formula	space group	case	method	bulk modulus [GPa]
cubic Cu3MoS4	P-43m	in the unit cell of MoCu3Se4	r²SCAN	29